a vacuum-separated ZrO2 (001) slab containing 6 cation layers and constructed from the monoclinic structure (space group P21/c) (1 Y_Zr and 1 H_i in a bare 2×1 cell of 54 Å², dopants in the first cation layer) was studied in r2SCAN on r2SCAN+rVV10 geometries (remark: not checked against measurements), where its solution energy, taking up bixbyite Y2O3 and H2O and giving off monoclinic ZrO2 equals -1.392 eV per Y and its dopant-induced shift in the vacuum-level step ΔE_vac (dopant side minus far side) equals -1.22 eV. a vacuum-separated HfO2 (001) slab containing 6 cation layers and constructed from the monoclinic structure (space group P21/c) (p(2×1), clean surfaces, 1 Y on Hf sites plus 1 H interstitial per 53 Å², dopants one cation layer below the surface) was studied in one-shot HSE06 on r2SCAN+rVV10 orbitals and geometries (remark: not checked against measurements; includes a move of the H to the surface), where its solution energy, taking up bixbyite Y2O3 and H2O and giving off monoclinic HfO2 equals -0.758 eV per Y. a free-standing (-111) film of 6 cation layers cut from monoclinic (P21/c) Hf0.5Zr0.5O2 (Hf and Zr in alternate planes, 2×1 cell, bare, doped with 2 Y for Hf and 1 O vacancy per 88 Å² cell, dopants in the outermost cation layer) was studied in one-shot HSE06 on r2SCAN+rVV10 orbitals and geometries (remark: not checked against measurements), where its dopant solution energy (bixbyite Y2O3 consumed, monoclinic HfO2 formed) equals -0.386 eV per Y.